CuMg2GaS4 in I-4
functional: r2SCAN meta-GGA
r2SCAN electronic dielectric constant: 5.11

Eu2Y in I4/mmm
functional: r2SCAN+rVV10
B0: 21 GPa

Sc₅Hf₅Si₆ in Amm2
functional: r2SCAN meta-GGA
remark: 46% if the elements aren't told apart
dominant facet family's share of the equilibrium crystal shape (ECS) area: 31 %

Li2SiO3 in Cmc21, neutral O vacancy
functional: r2SCAN meta-GGA
change in total cell magnetization due to one vacancy: 0.00 Bohr magnetons